At the r²SCAN+U level, NbWO5 (space group P-1) shows a net magnetization of 0.00 μB per atom.
According to r²SCAN0, ScMoO4 (space group Pbcn) has a net magnetization of 0.00 μB per atom.
At the r²SCAN+rVV10 level, Y5BSe4 (space group I4/m) shows a net magnetization of 0.00 μB per atom.
At the r2SCAN level, Na2Sn2Ge2O7 (space group P-3) shows a net magnetization of 0.00 μB per atom.
According to HSE06+D3, AgZn2GaSe4 (space group I-42m) has a net magnetization of 0.00 μB per atom.
According to r2SCAN, spinel CdMn2O4 has a net magnetization of 0.00 μB per atom.
At the r2SCAN level, double perovskite Sr2FeWO6 shows a net magnetization of 0.40 μB per atom.
At the r2SCAN level, Sc2Hf4SnSb (space group Amm2) (remark: the magnetic order is undecided) shows a net magnetization of 0.07 μB per atom.
At the r2SCAN level, CaYAl4 (space group F-43m) shows a net magnetization of 0.00 μB per atom.
According to r2SCAN, Nb4GaSnC2 (space group P-6m2) has a net magnetization of 0.00 μB per atom.
At the optB86b-vdW level, MgGa2SiN4 (space group Pmn21) shows a net magnetization of 0.00 μB per atom.
According to HSEsol, Ag8GaAl7Te16 (space group I-4) has a net magnetization of 0.00 μB per atom.
According to r2SCAN, Ga16Sn7ReO32 (space group Cm) (remark: the magnetic order is undecided) has a net magnetization of 0.05 μB per atom.
At the HSE06 level, Ca2NdNbO6 (space group Pc) (remark: 4f moments left out) shows a net magnetization of 0.00 μB per atom.
According to HSE06, BeZnSi2As4 (space group I-4) has a net magnetization of 0.00 μB per atom.
According to r2SCAN, V2Rh5Ge (space group P4/mmm) has a net magnetization of 0.00 μB per atom.
At the r2SCAN level, FeSi3 (space group P21/m) shows a net magnetization of 0.00 μB per atom.
At the r2SCAN level, Sc8OsV7O32 (space group C2) shows a net magnetization of 0.00 μB per atom.
According to r2SCAN, Sr3Ag2 (space group P4/mbm) has a net magnetization of 0.00 μB per atom.
According to r²SCAN+D4, BiSb (space group R3m) has a net magnetization of 0.00 μB per atom.
According to r²SCAN0, Pd8Pt7RuF48 (space group R-3) (remark: the magnetic order is undecided) has a net magnetization of 0.28 μB per atom.
According to r²SCAN+U+rVV10, Ba4CaCu2O6(CO3) (space group Amm2) has a net magnetization of 0.00 μB per atom.
At the r²SCAN+rVV10 level, Mg3TiIn8Sn4As16 (space group I-4m2) shows a net magnetization of 0.00 μB per atom.
According to PBEsol, Cr3RhN (space group Pm-3m) has a net magnetization of 0.07 μB per atom.
According to r²SCAN+rVV10, Hg3In (space group C222) has a net magnetization of 0.00 μB per atom.
According to r2SCAN, pyrochlore Tb2Ti2O7 (remark: 4f moments left out) has a net magnetization of 0.00 μB per atom.
According to HSE06, Si2BP (space group I-42d) has a net magnetization of 0.00 μB per atom.
According to r2SCAN, Sr3Al2O6 (space group R3c) has a net magnetization of 0.00 μB per atom.
According to r2SCAN, AgSn12Si16P3 (space group P1) has a net magnetization of 0.00 μB per atom.
According to r²SCAN+rVV10, 6R-CaSi2 (space group R-3m) has a net magnetization of 0.00 μB per atom.
According to r2SCAN, LiGe3SbTe5 (space group R3m) has a net magnetization of 0.00 μB per atom.
At the r²SCAN+rVV10 level, ordered In0.2Al0.8Sb (space group Imm2) shows a net magnetization of 0.00 μB per atom.